Computed values

Mo(C6H6)(CO)3* → Mo(cyclo[CCHCHCHCHCH])(CO)3* + H* on Mo(110) with 9.1 NH per nm² already adsorbed, lateral cell area: 1.75 nm²
functional: optB88-vdW//rev-vdW-DF2
remark: the same calculation in rev-vdW-DF2 missed its lab check on clean surfaces' barriers; the barrier may be too high, as the path starts above the reactants' lowest state; counts from the reactant's rearranged layer; the top may be too high, as its layer is in a higher form than the reactant's
transition-state level on the energy profile, with the gas-phase reactant as zero: -1.99 eV

the reaction HCOOH* → HCOO* + H* on Ir(111) precovered with 2.9 CH2CHCH2 per nm², 1.03 nm² cell
functional: r2SCAN+rVV10//rev-vdW-DF2
remark: the same calculation in rev-vdW-DF2 missed its lab check on clean surfaces' barriers; any barrier to entering the layer is left out
transition-state level on the energy profile, with the gas-phase reactant as zero: -0.73 eV

reaction (CH3)2NNH2* → CH3N(CH2)NH2* + H* on Ru(0001) precovered with 1.3 DMPD per nm², 1.59 nm² cell, dmpd: 2,4-dimethylpentadienyl
functional: RPBE//rev-vdW-DF2
remark: any barrier to entering the layer is left out
transition-state level on the energy profile, with the gas-phase reactant as zero: 0.69 eV

decomposition of adsorbed Rh(CH2CHCH2)(CO)2 to adsorbed Rh(CO)2 and CH2CHCH2 over Al/Rh-terminated RhAl(110) with 15.8 preadsorbed rhodium atoms per square nanometer, lateral cell area: 1.01 nm²
functional: r2SCAN+rVV10//rev-vdW-DF2
remark: the same calculation in rev-vdW-DF2 missed its lab check on clean surfaces' barriers; the saddle is mainly another motion than the bond's breaking
transition-state level on the energy profile, with the gas-phase reactant as zero: -2.87 eV

reaction Ti(N(CH3)2)2Cl2* → Ti(N(CH3)2)Cl2* + N(CH3)2* on Al-terminated Al3Ti(110) precovered with 2.9 CH3CH(CH2)CH3 per nm², lateral cell area: 1.4 nm²
functional: RPBE//rev-vdW-DF2
remark: the layer rearranges into a higher form than its reference, and a lower one may exist; the search may have missed a lower arrangement of the layer
transition-state level on the energy profile, with the gas-phase reactant as zero: 3.02 eV
E_TS(covered) − E_TS(clean), both relative to the gas phase: 2.66 eV

dissociation of adsorbed SiH3N(CH3)2 into adsorbed SiH2N(CH3)2 and H on the Mo-covered, Si-terminated Mo3Si(110) surface (17.7 Mo nm⁻²), lateral cell area: 1.35 nm²
functional: r2SCAN+rVV10//rev-vdW-DF2
remark: the same calculation in rev-vdW-DF2 missed its lab check on clean surfaces' barriers; the saddle is mainly another motion than the bond's breaking
transition-state level on the energy profile, with the gas-phase reactant as zero: -3.53 eV
E_TS(covered) − E_TS(clean), both relative to the gas phase: -1.23 eV

reaction H2* → 2 H* on Cl-precovered (9.6 nm⁻²), Si-terminated tetragonal WSi2(112), lateral cell area: 1.24 nm²
functional: RPBE//rev-vdW-DF2
remark: the barrier may be far too high, as the path may not begin at the reactant's lowest pose; the saddle has no imaginary mode on a rigid slab; the surface itself rearranges; counts from the reactant's rearranged layer; the search may have missed a lower arrangement of the layer; may include a further rebuilding of the surface; DFT didn't follow the whole path
transition-state level on the energy profile, with the gas-phase reactant as zero: 0.96 eV

*HCHO → *HCO + *H on CO*-precovered Rh(111), 9.9 CO* nm⁻², lateral cell area: 1.01 nm²
functional: rev-vdW-DF2
remark: this method missed its lab check on clean surfaces' barriers; the barrier may be too high, as the path starts above the reactants' lowest state; any barrier to entering the layer is left out
transition-state level on the energy profile, with the gas-phase reactant as zero: -0.23 eV

the reaction Si2Cl6* → SiCl2SiCl3* + Cl* on Si-terminated IrSi(011) (axes b < a < c) precovered with 19.1 Ir per nm², 1.57 nm² cell
functional: RPBE//rev-vdW-DF2
remark: the surface itself rearranges; the saddle is mainly another motion than the bond's breaking
transition-state level on the energy profile, with the gas-phase reactant as zero: 0.98 eV

the reaction SiH3N(CH3)2* → N(CH3)2* + SiH3* on Co/Si-terminated CoSi(100) precovered with 0.6 iPr-dad per nm², 1.56 nm² cell, iPr-dad: 1,4-diisopropyl-1,4-diazabutadiene
functional: RPBE//rev-vdW-DF2
remark: only an estimate, as no saddle converged
transition-state level on the energy profile, with the gas-phase reactant as zero: 0.21 eV

Co(CO)3(NO)* → Co(CO)2(NO)* + CO* on the Al/Co-terminated CoAl(110) surface with 14.3 preadsorbed Al atoms/nm², lateral cell area: 0.91 nm²
functional: r2SCAN+rVV10//rev-vdW-DF2
remark: the same calculation in rev-vdW-DF2 missed its lab check on clean surfaces' barriers; the surface itself rearranges; only an estimate, as no saddle converged; the slab's lower magnetic state isn't used
transition-state level on the energy profile, with the gas-phase reactant as zero: -2.54 eV
E_TS(covered) − E_TS(clean), both relative to the gas phase: 0.58 eV

bond scission in adsorbed SiFI3 yielding SiI3* + F* on the Si/Ti-terminated (131) plane of the C54 polymorph of TiSi2 (Miller indices for a < b < c)
functional: r2SCAN+rVV10//rev-vdW-DF2
remark: the same calculation in rev-vdW-DF2 missed its lab check; the path may rise further; it probably has a faster way to split; only an estimate, as no saddle converged
transition-state level on the energy profile, with the gas-phase reactant as zero: -1.89 eV

reaction Sc(Me-amd)3* → Sc(Me-amd)2* + Me-amd* on Al/Sc-terminated Al3Sc(111) precovered with 2.5 CH3CH(CH2)CH3 per nm², 2.03 nm² cell, Me-amd: N,N'-dimethylacetamidinate
functional: RPBE//rev-vdW-DF2
transition-state level on the energy profile, with the gas-phase reactant as zero: 3.51 eV
E_TS(covered) − E_TS(clean), both relative to the gas phase: 3.13 eV

*Mo(C6H6)2 → *Mo(C6H6) + *C6H6 on β-Mo2N(001) (Mo/N-terminated)
functional: optB88-vdW//rev-vdW-DF2
remark: the same calculation in rev-vdW-DF2 missed its lab check; the path may rise further; a lower path, on which other bonds change too, may exist; only an estimate, as no saddle converged
transition-state level on the energy profile, with the gas-phase reactant as zero: -0.42 eV

reaction C2H6* → 2 CH3* on Al/Cu-terminated η2-CuAl(001) (axes b < c < a)
functional: RPBE//rev-vdW-DF2
transition-state level on the energy profile, with the gas-phase reactant as zero: 2.39 eV

reaction Ni(EtCp)2* → Ni(cyclo[C(CHCH3)CHCHCHCH])(EtCp)* + H* on Ni/Si-terminated NiSi(111) precovered with 5.2 Cl per nm², lateral cell area: 1.54 nm²
functional: RPBE//rev-vdW-DF2
remark: the layer rearranges into a higher form than its reference, and a lower one may exist; the search may have missed a lower arrangement of the layer; any barrier to entering the layer is left out
transition-state level on the energy profile, with the gas-phase reactant as zero: 1.48 eV

Cl loss from SiH3Cl* to give SiH3* and Cl* on the Si-terminated (112) facet of tetragonal-phase MoSi2 already carrying 5.6 I adatoms per nm², lateral cell area: 1.24 nm²
functional: optB88-vdW//rev-vdW-DF2
remark: the same calculation in rev-vdW-DF2 missed its lab check on clean surfaces' barriers; the barrier may be too high, as the path starts above the reactants' lowest state; the surface itself rearranges; the layer rearranges into a higher form than its reference, and a lower one may exist; the search may have missed a lower arrangement of the layer
transition-state level on the energy profile, with the gas-phase reactant as zero: 1.24 eV

the reaction Al(CH3)2Cl* → Al(CH3)2* + Cl* on Al-terminated RuAl(100) precovered with 13.0 F per nm², 1.07 nm² cell
functional: RPBE//rev-vdW-DF2
remark: the layer rearranges into a higher form than its reference, and a lower one may exist; any barrier to entering the layer is left out
transition-state level on the energy profile, with the gas-phase reactant as zero: 0.19 eV

decomposition of adsorbed SiF2I2 to adsorbed SiFI2 and adsorbed F on silicon-terminated HfSi(210) (indexed with b < c < a)
functional: rev-vdW-DF2
remark: this method missed its lab check; it probably has a faster way to split
transition-state level on the energy profile, with the gas-phase reactant as zero: -1.19 eV